{"compound": "amorphous SiO2 surface with 1.4 free OH/nm²", "system": "etch step (*O)3SiF + HCl(g) → (*O)2SiClF + *OH (HCl breaking the Si-O back bond), site: Si, initial bonds: F 1.58 Å, O 1.62 Å, O 1.64 Å, O 1.66 Å, bond broken: 1.66 Å, cell area: 1.45 nm²", "method": "r2SCAN+rVV10", "remark": "not checked against measurements; one patch of a glass that a learned potential made; one site of one small amorphous model; the surface is metastable, as it has a lower form", "adsorption energy of the pre-reaction complex (negative if exothermic) [eV]": -0.32, "ΔE (separated reactants → product) [eV]": -1.20, "reaction energy ΔE at the best site identified (product minus isolated reactants) [eV]": -1.31}
{"compound": "Ir(acac)(CO)2 adsorbed on Ir(111) precovered with 7.4 O per nm²", "system": "1.61 nm² cell, acac: acetylacetonate", "method": "rev-vdW-DF2", "minimum Ir-Ir bond length between adsorbate and surface [Å]": 2.58, "shortest C–Ir bond length between adsorbate and surface [Å]": 1.98, "longest C-C bond length in the adsorbate [Å]": 1.50, "Ir–O bond length in the adsorbate [Å]": 2.02, "d_max(C-O) within the adsorbate [Å]": 1.30, "d_max(Ir-C) within the adsorbate [Å]": 2.05}
{"compound": "unsupported 5-cation-layer (111) slab cleaved from ferroelectric o-HfO2 (Pca21)", "system": "spontaneous polarization along c, positive termination gains 1 Cl⁻ and negative termination gains 1 H⁺, both per 45 Å²", "method": "one-shot HSE06 on r2SCAN+rVV10 orbitals and geometries", "remark": "not checked against measurements; sensitive to the arrangement of H; the k-mesh can miss a band edge", "ionization energy at the positive polar face [eV]": 8.00, "IP (P⁻ surface) [eV]": 6.58, "E_ea (positively polarised face) [eV]": 2.58, "E_ea (negatively polarised face) [eV]": 1.17, "computed bandgap energy (counting any surface states) [eV]": 5.41}
{"compound": "gas-phase reaction Hf(OiPr)4 → Hf(OH)(OiPr)3 + propene", "method": "transition-state theory on r2SCAN-D4//PBE0-D3(BJ)", "remark": "not checked against measurements", "log10 of the first-order rate coefficient at the high-pressure limit, in s⁻¹, at 200 °C": -13.5, "log10 of the first-order rate coefficient at the high-pressure limit, in s⁻¹, at 300 °C": -8.7, "log10 of the first-order rate coefficient at the high-pressure limit, in s⁻¹, at 400 °C": -5.3}